formula; space group; functional; result
(C₄H₈O₂S₂)(C₄H₆O₄); P-1; r2SCAN+rVV10; "shortest H–O bond length 1.01 Å; shortest C–H bond length 1.09 Å; shortest C–O bond length 1.22 Å; shortest O–S bond length 1.52 Å"
La-Co-Al compound La₁₂Co₇Al; R-3; r2SCAN; "shortest La–Co bond length 2.33 Å; shortest Co–Al bond length 2.43 Å"
SrIr2GaGe; P4/nmm; r2SCAN; "shortest Ir–Ge bond length 2.49 Å; shortest Ir–Ga bond length 2.54 Å; shortest Sr–Ir bond length 3.24 Å"
Y-Cu-Al compound Y₂Cu₂Al; P4/mbm; r2SCAN; "Cu–Cu nearest-neighbor distance 2.51 Å; shortest Y–Cu bond length 2.81 Å; shortest Cu–Al bond length 2.90 Å"